Simulation summary

elementary step SiH$_3$CH$_3$* → CH$_3$* + SiH$_3$* over the Co/Si termination of CoSi(100) after deposition of 20.5 Co atoms per nm², 1.17 nm² cell
functional: harmonic transition-state theory on RPBE//rev-vdW-DF2
remark: the path may rise further; only an estimate, as no saddle converged; further bonds break past the saddle
log10 of the reactive sticking probability at 300 °C: 0.0

a-Al$_2$O$_3$ on a-InGaZnO$_4$, O atom (bonded to 1 H at 0.97 Å, 1 Zn at 2.15 Å and 2 In at 2.30 to 2.40 Å; bonded to the added H; 6.9 Å into the amorphous InGaZnO4 from the other interface) at an O vacancy with added 2 H (charge +2; 6.8 Å into the amorphous InGaZnO4 from the interface) in a stack
functional: PBEsol ΔSCF on HSE06 geometries
remark: atoms' shifts narrowly missed their lab check; one small model of the interface; includes a wider rearrangement of the stack; atoms move off their sites
O 1s core-level shift with respect to the mean binding energy in the interior of a-InGaZnO$_4$ without the defect: 1.71 eV
initial-state contribution to the O 1s core-level shift relative to the mean line position inside defect-free amorphous InGaZnO$_4$: 1.18 eV
O 1s binding energy shift arising from final-state effects, relative to the average line inside the amorphous InGaZnO$_4$ in the absence of the defect: 0.53 eV

sapphire (aluminium oxide), Al-site Tc, charge -1, spin 1/2, about C3 symmetry, nucleus: O with 3 Al at 1.79 to 1.92 Å and 1 Tc at 2.07 Å, 2.07 Å from the atom with the most spin, mean of 3 alike
functional: HSE
¹⁷O A$_{iso}$: -2.20 MHz
A$_{dip}$(¹⁷O) (A∥ = A$_{iso}$ + 2A_dip): -3.36 MHz
C$_Q$(¹⁷O): 2.20 MHz
electric field gradient asymmetry parameter: 0.62
net spin within the atom's Voronoi cell: 0.025 electrons
site-projected net spin of p character (PAW sphere): 0.008 electrons

bixbyite yttrium(III) oxide, complex of Y-site Ge and the H interstitial, charge 0, on the Y site with 6 O at 2.28 Å, atom: O with 3 Y at 2.14 to 2.25 Å, 2.7 Å from the defect
functional: r²SCAN
ground-state q$_{Bader}$(O): -1.43 e
Δq$_{Bader}$(O) relative to the pristine bulk: 0.04 e

F-terminated diamond(100)-(2×1) with one F per dimer atom, etch step H(g) → H (on its neighbour C), with the surface's C-C parted (the first reaction of H• near the C-C back bond of (*C)2(*CF)CF), 1.01 nm² cell
functional: r2SCAN+rVV10
bond distance of the new C–H bond in the final state: 1.09 angstrom

Nb/Ti(0001) (single adatom)
functional: RPBE
remark: the same calculation in r2SCAN+rVV10 missed its lab check on barriers; functionals disagree on its spin
hopping barrier along the easiest diffusion direction: 0.025 eV

adsorbed Co monomer on a pseudomorphic W double layer on Ta(110)
functional: RPBE
remark: not checked against measurements; the added element's arrangement is assumed
hopping barrier along the easiest diffusion direction: 0.534 eV

borophosphosilicate glass with three B and two P to 14 Si (modelled as Si28B6P4O75), reaction P=O + HCl → P(Cl)-OH of one molecule with one P=O bond, at one 1.45 Å bond picked as typical, with the attacked P bonded to O at 1.45, O at 1.57, O at 1.57 and O at 1.58 Å, and the double bond's O to 1 P
functional: PBE0-D3(BJ) on r2SCAN+rVV10 geometries
remark: not checked against measurements; the glass is a bond-switching model
pre-reaction complex (PRC) formation energy from the free gas molecule and the empty glass host: -0.55 eV

rhombohedral bismuth(III) telluride, Ru interstitial
functional: HSE
remark: a lower state may be missing; this method missed its lab check
highest thermodynamically stable charge state: 2 e

anatase TiO2 with 1 In for Ti and 1 F for O in 16 formula units, lowest arrangement found, stress-free, space group Pmm2, the ideal anatase cell's axes a ≤ b, single domain at 0 K and fixed strain
functional: GGA-PBEsol
remark: the same calculation in r2SCAN+rVV10 missed its lab check; the cell is polar, so this may be a frozen ferroelectric's response
b-axis relative permittivity between −1 and +1 MV/cm: 80.4
induced dipole moment per unit volume along b in a 1 MV/cm field: 7.03 μC/cm²
b-axis energy storage density (ESD) at 1 MV/cm: 3.02 J/cm³

amorphous In-Ga mixed oxide with a molar In-to-Ga ratio of 1:5, O atom (bonded to 3 Ga; to 1 In and 3 Ga without the defect; 2.79 Å from the defect) at an O vacancy holding two H (charge +2; as one H on metal and a hydroxyl; the missing O was bonded to 3 Ga; nearest metals Ga at 1.8 Å, Ga at 2.1 Å, Ga at 2.1 Å, Ga at 3.1 Å and Ga at 3.6 Å)
functional: LAK on r2SCAN geometries
remark: such values missed their lab check; a learned potential made the glass
¹⁷O quadrupole coupling constant (C_Q): 5.14 MHz

Cl transfer to the surface (SiCl$_3$OH* → SiCl$_2$OH* + Cl*) on the Si-terminated Mo$_3$Si(110) slab with a preadsorbed O layer of 11.8 atoms nm⁻², 1.35 nm² cell
functional: optB88-vdW//rev-vdW-DF2
remark: the same calculation in rev-vdW-DF2 missed its lab check on clean surfaces' barriers; the layer has a lower arrangement that the search missed; the surface itself rearranges
E$_{TS}$ − E(gas-phase reactant): 0.14 eV

O_i near the a-HfO$_2$/1L-MoS$_2$ interface, 0.2 Å into the monolayer MoS2 from interface 2, bonded to 1 Hf + 1 S at charge 0, bonded to 1 H + 2 Hf at charge -2
functional: HSE06+D3(BJ)
remark: one site in one model; the defect moves or rebonds away from this site; its depth differs with its charge; this method missed its lab check; includes rebonding
mass-weighted distortion ΔQ (0/-2): 19.5 amu^½ Å

hafnon (hafnium orthosilicate), complex of O-site N and O-site N, charge +1, spin 1/2, about C1 symmetry, nucleus: Hf with 7 O at 2.09 to 2.28 Å and 1 N at 2.39 Å, 3.27 Å from the atom with the most spin
functional: DD-PBE0 on HSE06 geometries
remark: a lower, rearranged state exists
net spin within the atom's Voronoi cell: 0.027 electrons

HO$_2$⁻ (O-O intact) cleavage of the Ta-N bond of TaO(OH)$_2$-NHTaO(OH)$_2$ in aqueous solution, a cluster model of the oxidised surface of Ta nitride, 3 further explicit waters, etchant at 1 mol/L, a path on which the metal first binds the new group
functional: ωB97M-V/SMD//B3LYP-D4
remark: this method missed its lab check; the change with temperature is unreliable; the metal has fewer neighbors than in many solids, so may react far more easily than its film; the metal may hold too few waters; ωB97M-V's barriers on metals are below measured ones; forms with a further bridge, which can be much lower, were left out
free energy of activation ΔG$_{act}$ (80 °C, max. rise from reactants or any prior minimum): 64.6 kJ mol⁻¹
base-10 logarithm of the per-bond Eyring rate in s⁻¹ at 80 °C and an etchant concentration of 1 mol L⁻¹: 3.3

Ga DB backed by three N atoms near the interface of SiO$_2$ with the polar faces of Al$_{0.25}$Ga$_{0.75}$N, 0.6 Å into the Al0.25Ga0.75N from interface 1, the metal face, (0001), of Al0.25Ga0.75N against SiO2, total charge 0, reaction: Ga• + H2O → Ga-OH + H
functional: RPBE
remark: one path at one site in one model; the released atom ends up bonded, not free; the products have a lower arrangement; not checked against measurements
energy difference between final and initial states, E$_f$ − E$_i$: 1.41 eV

titanium diboride (space group P6/mmm), dissolved Os, rich limits set by the pure elements or spontaneous vacancies, ignoring other compounds
functional: optB86b-vdW on r2SCAN geometries
remark: the same calculation in r2SCAN missed its lab check; may not be converged with the cell's size; this route is in doubt
Q (V_Ti mechanism, equilibrium, Ti-rich, from the most stable site): 10.20 eV
equilibrium E$_a$ for Ti-vacancy-assisted diffusion from the ground-state site, B-rich: 6.91 eV

amorphous indium gallium zinc oxide with an atomic ratio of In:Ga:Zn = 2:3:1, O atom (neighbours Ga at 1.88 Å (which has 4 O), Ga at 1.88 Å (4 O), Ga at 1.89 Å (5 O)), defect-free, quenched sample 3, 1 eV broadening, energy scale calibrated to ZnO's measured peak
functional: LAK with a full core hole on r2SCAN geometries
remark: not checked against measurements; a learned potential made the glass
O K-edge absorption cross section at the 1st of 3 peaks: 1.27 Mb
oxygen K-edge photoabsorption cross section at peak 2 of 3: 1.02 Mb
O K-edge XAS peak height (absolute cross section, 3rd of 3 peaks): 0.39 Mb

Ti2AlN (space group P63/mmc), Ge on Ti's site
functional: optB86b-vdW on r2SCAN geometries
remark: not checked against measurements
heat of solution of germanium (references: bulk Ge and bulk Ti): 3.58 eV

amorphous Ga-Zn mixed oxide with a molar Ga-to-Zn ratio of 1:2, O atom (bonded to 1 Ga and 3 Zn at 1.88 to 2.09 Å), defect-free, quenched sample 6
functional: r²SCAN
remark: such values missed their lab check; a learned potential made the glass
¹⁷O quadrupole coupling constant (C_Q): 1.59 MHz
quadrupolar asymmetry parameter η$_Q$: 0.70

the reaction NiCl* + H* → Ni* + HCl* on Al-terminated Ni2Al3(10-11)
functional: harmonic transition-state theory on r2SCAN+rVV10//rev-vdW-DF2
remark: the same calculation in rev-vdW-DF2 missed its lab check on barriers; the path's real top is probably higher; only an estimate, as no saddle converged
log10 of the forward rate constant in s⁻¹ at 200 °C, per site at unit coverages: -14.5
log10 of the forward rate constant in s⁻¹ at 300 °C, per site at unit coverages: -9.5
log10 of the forward rate constant in s⁻¹ at 400 °C, per site at unit coverages: -5.9
log10 of the backward rate constant in site⁻¹ s⁻¹ at 300 °C and unit coverages: 12.6

tetragonal (P42/nmc) Hf0.25Zr0.75O2 with Al on 6.25% of the cation sites and compensating vacancies on 1.56% of the O sites, stress-free, one quasi-random Zr23Hf7Al2O63 cell
functional: r2SCAN+rVV10
cell volume per cation: 33.17 Å³

α-cristobalite SiO2(101) with 4.9 single silanols per nm², reaction Ga-O-H* + SiH(NMe2)3 → Ga-O-SiH(NMe2)2* + HNMe2 (next cycle's ligand exchange; following O-H* + GaMe3 → O-GaMe2* + CH4 and then O-GaMe2* + H2O → O-GaMe(OH)* + CH4 and then O-GaMe(OH)* + H2O → O-Ga(OH)2* + CH4; the grafted Ga is bonded to one O and one OH of the surface), 1.63 nm² cell
functional: HSE06-D3(BJ)//r2SCAN+rVV10 with a ωB97M-V cluster correction
remark: not checked against measurements; the starting surface has a lower form
ΔE from infinitely separated reactants to infinitely separated products: -1.33 eV

H-covered Si(111) with one adatom bound to each topmost Si, etch step (*Si)3Si(OCH3) + H2O(g) → (*Si)2Si(OCH3)(OH) + *SiH (H2O breaking the Si-Si back bond), 1.15 nm² cell
functional: HSE06-D3(BJ)//r2SCAN+rVV10
remark: r2SCAN+rVV10 missed its lab check on barriers
forward barrier from the adsorbed state: 2.02 eV
relative TS energy (separated reactants = 0): 1.75 eV
backward activation energy E$_a$,b: 1.66 eV